{"formula": "N dangling bond (backed by three Ga) with O in place of the N near the interface of SiO2 on the polar faces of GaN", "case": "1.0 Å inside GaN from interface 2, SiO2/GaN on the (000-1) N face", "xc": "HISS", "remark": "one site in one model; not checked against measurements", "passivation reaction energy (negative if exothermic) exchanging atoms with O2 molecules and N2 molecules (Fermi level at mid-gap of GaN) [eV]": -4.38}
{"formula": "N dangling bond (backed by two Al and one Ga) with O in place of the N near the interface of SiO2 on the polar faces of Al0.25Ga0.75N", "case": "1.0 Å inside Al0.25Ga0.75N from interface 2, SiO2/Al0.25Ga0.75N on the (000-1) N face", "xc": "HISS", "remark": "one site in one model; not checked against measurements", "passivation reaction energy (negative if exothermic) exchanging atoms with O2 molecules and N2 molecules (Fermi level at mid-gap of Al0.25Ga0.75N) [eV]": -4.67}
{"formula": "N dangling bond (backed by three Ga) with O in place of the N near the interface of Al2O3 on GaN(0001)", "case": "1.3 Å inside GaN from interface 2, Al2O3/GaN on the (000-1) N face", "xc": "HISS", "remark": "one site in one model; not checked against measurements", "passivation reaction energy (negative if exothermic) exchanging atoms with O2 molecules and N2 molecules (Fermi level at mid-gap of GaN) [eV]": -4.25}